Computed values

Formula	Symmetry	Case	Method	Remark	Result
freestanding 2H-WSe₂ (monolayer, 2% biaxial tensile strain) with one Se interstitial inside the sheet	-	-	r²SCAN+rVV10 with spin–orbit coupling	the same atoms are lower as another defect; such values missed their lab check	charge-state transition level (+/0) referenced to the VBM 0.27 eV; charge-state transition level (+/0) under the CBM 0.90 eV; ε(+1/0) − E_vac -4.90 eV; charge-state transition level (0/−) referenced to the VBM 1.37 eV; charge-state transition level (0/−) under the CBM -0.20 eV; ε(0/-1) − E_vac -3.80 eV
clean α-Al₂O₃(0001)	-	surface Al atom (bonded to 3 O, and to O of the adsorbate; 0.5 Å above the adsorbate-free surface's top heavy atom) beside reacted EtCOOH (split into C3H5O2 (on Al) and H (on O)), θ = 0.73 nm⁻²	r²SCAN ΔSCF on r²SCAN+rVV10 geometries	its calibration, in a metal, may not carry over; other products may be lower	Al 2p3/2 XPS peak position on a binding-energy scale zeroed at the adsorbate-free surface's vacuum level and calibrated with one measured line 78.76 eV
AlMe2Cl adsorbed on β-Si3N4(0001) with 6.0 Si-H and 6.0 NH per nm²	-	undissociated, 0.67 molecules/nm²	r²SCAN+rVV10	not checked against measurements	binding energy relative to ½ (Me2AlCl)2 in the gas phase (negative = more stable than the free molecule) -0.42 eV
amorphous InGaZnO4 of low density (4.75 g/cm³)	-	In atom (bonded to 5 O at 2.07 to 2.23 Å), defect-free, quenched sample 2	HSE06 on r²SCAN geometries	such values missed their lab check, which had only other elements; a learned potential made the glass; the sign means little, as η is near 1	quadrupole coupling constant C_Q of ¹¹⁵In 209 MHz
Cu_6 on the (101) surface of α-cristobalite SiO₂ bearing 4.9 Cl atoms per nm²	-	lowest-energy 2D structure, lying flat	r²SCAN+rVV10	the flat form isn't level	minimum Cu–Cu distance within the cluster 2.29 Å; closest contact with a surface Cl atom 2.30 Å; overall charge state of the cluster from Bader charge analysis 0.05 e; net spin magnetization of the cluster by Hirshfeld partitioning 0.0 μ_B; E_adh (vs. isolated cluster at its as-adsorbed geometry, positive if bound) 1.08 eV
AlHCl₂* → AlCl₂* + H* on Al/Sc-terminated Al₃Sc(111)	-	-	optB88-vdW//rev-vdW-DF2	this method puts whole depositions too far uphill	reaction energy E_rxn, non-interacting separate adsorbates -0.32 eV
bare W(110)	-	reaction HfCp(NMe2)3 → Hf(C5H5)(NMe2)2* + NMe2* (HfCp(NMe2)3 = (cyclopentadienyl)tris(dimethylamido)hafnium) at a full inhibitor layer of acetic acid (bound by AcOH → C2H3O2* + ½ H2; 7.4 per nm²), less one molecule per cell,, 1.48 nm² cell, gas at 10 Pa	transition-state theory on r²SCAN+rVV10	not checked against measurements; from a constrained structure, not a true saddle; the final products' energy is unknown; the inhibitors move aside, over an unknown barrier; with estimated vibrations	lg(r_net / s⁻¹) per site, competing pathways excluded, T = 150 °C -59.9; lg(r_net / s⁻¹) per site, competing pathways excluded, T = 250 °C -49.8; lg(r_net / s⁻¹) per site, competing pathways excluded, T = 350 °C -42.9
(110) MgF₂ surface	-	reaction Mg* + 2 F* + 2 Hhfac(g) → Mg vacancy + Mg(hfac)2(g) + 2 HF(g) at a top Mg atom (originally bonded to 5 F), cell area 1.58 nm²	HSE06-D3(BJ)//r²SCAN+rVV10	r2SCAN+rVV10 missed its lab check on which materials etch	overall energy of reaction per atom etched 4.04 eV
bulk solid phase of LaCl₃	P63/m	etch reaction LaCl3(s) + CH4(g) → LaCl2(CH3)(g) + HCl(g)	HSE06-D3(BJ)//r²SCAN+rVV10	only r2SCAN+rVV10 has a lab check's verdict	overall energy of reaction per atom etched 6.35 eV
amorphous multicomponent oxide with In, Ga and Zn cations in a mole ratio of 1:3:2	-	Ga atom (bonded to 4 O at 1.83 to 1.87 Å), non-defective cell, melt-quench realization 1	HSE06 on r²SCAN geometries	such values missed their lab check; a learned potential made the glass	quadrupole interaction constant C_Q of the ⁷¹Ga nucleus 27.1 MHz
Ta(HBr)NBr₄* → TaNBr₄* + HBr* on the N-terminated ε-TaN(101̄1) surface	-	-	RPBE//rev-vdW-DF2	this method puts whole depositions too far uphill	reaction energy E_rxn, non-interacting separate adsorbates -1.68 eV
the reaction Mo((CH3)3CN)2Cl2* → Mo(CH3C(CH2)(CH3)N)((CH3)3CN)Cl2* + H* on Mo(110) precovered with 6.8 N per nm²	-	1.75 nm² cell	RPBE//rev-vdW-DF2	the surface itself rearranges; the layer rearranges into a higher form than its reference, and a lower one may exist	transition-state energy relative to the separately adsorbed products 1.15 eV; transition-state energy referenced to the vapour-phase reactant 1.34 eV
HfCp(NMe2)3 adsorbed on bare Ti(0001)	-	undissociated, 0.84 molecules/nm²	r²SCAN+rVV10	the slab's magnetism is unchecked; the slab's magnetism is probably much exaggerated; at best metastable, as a reacted form is lower in r2SCAN+rVV10	ΔWF on adsorption -0.92 eV; size of the Hirshfeld-partitioned spin moment on the adsorbed species 0.33 μ_B
amorphous multicomponent oxide with In, Ga and Zn cations in a mole ratio of 2:2:1	-	O atom (bonded to 1 In, 1 Ga and 1 Zn at 1.84 to 2.06 Å), non-defective cell, melt-quench realization 6	LAK on r²SCAN geometries	such values missed their lab check; a learned potential made the glass	¹⁷O C_Q 4.28 MHz
In₂O₃ (amorphous)	-	reaction In-O + H2O → In-OH + H-O of one molecule with one In-O bond, one typical reaction site, bond length 2.23 Å, first shell of the attacked In: 6 O, of the leaving O: 4 In at 101°, 103° and 114° to the bond	r²SCAN+rVV10	a learned potential made the glass; other bonds change too; includes a lasting rearrangement of the glass	zero-point energy correction to the pre-reaction complex energy (relative to the free gas and the empty glass) 0.12 eV; ZPE correction to ΔE_rxn (relative to the separated gas molecule and glass) 0.12 eV
3C-SiC	F-43m	La on C's site	DFT-HSE06	not converged with the cell's size; a less sure level; may be too deep; less sure for a partly filled d or f shell; a charge may not be stable; not checked against measurements	charge-state transition level (+/0) referenced to the VBM 1.83 eV; charge-state transition level (+/0) under the CBM 0.39 eV
free-standing (100) slab of polar orthorhombic (Pca21) HfO₂ with 6 cation layers	-	bare 2×1 slab, polar axis along c	HSE06 on r²SCAN+rVV10 geometries	this method missed its lab check; the k-mesh can miss a band edge	E_vac − E_VBM(bulk) averaged over both surfaces 8.79 eV
CH₃C(C)O* dissociation into CH₃CO* and C* on Rh(111)	-	-	harmonic transition-state theory on optB88-vdW//rev-vdW-DF2	the same calculation in rev-vdW-DF2 missed its lab check on barriers	log10 of the forward rate constant in s⁻¹ at 200 °C 6.5; log10 of the forward rate constant in s⁻¹ at 300 °C 7.6; log10 of the forward rate constant in s⁻¹ at 400 °C 8.4; base-10 logarithm of the per-site reverse rate constant in s⁻¹ at 300 °C and unit coverages 5.8
Be in place of Ga at the 180° domain wall on (10-10) in wurtzite GaN	-	the zigzag inversion boundary IDB*, charge -1, one defect per 99 Å² of wall, wall moving held flat	HSE06 on r²SCAN+rVV10 geometries	not checked against measurements; uncorrected for its images' field, which can attract the wall	activation energy for the domain wall to step through the defect (easier direction) 3.213 eV; energy barrier for the domain wall to step through the defect in the harder direction 3.355 eV; overall energy barrier for the domain wall to pass the defect, easier direction 3.577 eV; overall DW propagation barrier across the defect site (harder direction) 3.577 eV
reaction RuCl₃(OH)(g) + e⁻ → RuCl₂(OH)⁻(g) + Cl(g)	-	-	r²SCAN-D4//ωB97X-D3(BJ)	not checked against measurements	0 K thermochemical limit for the reaction -0.01 eV
Si(110) slab with H atoms on the remaining surface sites	-	band of the Si-H stretch of SiH bonded to Ge and two Si (one mode per cell) at the reacting site before the step SiH4(g) → SiH3* + H* (at two bonded surface atoms (bare Ge and bare Ge)), simulation cell of 1.3 nm²	rev-vdW-DF2	-	average length of the bonds undergoing the stretching vibration 1.511 Å
Cu₃Al intermetallic	#59	randomly distributed Cu_Al substitutional defects, concentration 25% on the aluminum sublattice, 6.2 per 100 sites overall	DFT-PBEsol	-	r.m.s. atomic displacement √⟨u²⟩ relative to the lattice sites 0.02 Å; largest principal strain against the perfect crystal at equal volume (in any cell, uncertain by up to 2 points) 0.4 %
the reaction HCHO* → CH2* + O* on Ru(10-11)	-	-	harmonic transition-state theory on RPBE//rev-vdW-DF2	-	log10 of the forward rate constant in s⁻¹ at 200 °C 6.4; log10 of the forward rate constant in s⁻¹ at 300 °C 7.6; log10 of the forward rate constant in s⁻¹ at 400 °C 8.5; base-10 logarithm of the per-site reverse rate constant in s⁻¹ at 300 °C and unit coverages -1.4; log10 of the reaction probability per gas-surface collision at 300 °C -1.0
C-doped Cu(111)/bcc Ta(110) coincidence interface	-	one impurity atom per 0.78 nm², near-coincidence match of 14:10 surface cells, in-plane rotation 10.2°, misfit accommodated by straining the tantalum 3.1% and -2.7%	RPBE	not checked against measurements; an idealized interface, with no sites tried inside the Ta	minimum segregation energy over all sites, relative to an interstitial site in bulk Cu (negative if bound) -3.32 eV